Computed values

DFT-r2SCAN predicts that CaMg₂La (Fm3̄m, no. 225) has a formation energy from the elements of -0.12 eV atom⁻¹.